- CdZnTe2 [P3m1]: DFT (PBEsol) energy relative to the P-4m2 structure 11.97 meV/atom
- hafnium titanium oxide HfTiO$_4$ [No. 14]: r2SCAN meta-GGA energy relative to the P-4m2 structure -88.77 meV/atom
- M'-O$_4$TaY [No. 13]: MACE-MPA-0 (machine-learned potential) energy relative to the P-4m2 structure -232.2 meV/atom
- hafnium zirconium oxide HfZrO$_4$ [No. 65]: DFT (PBEsol) energy relative to the P-4m2 structure 30.18 meV/atom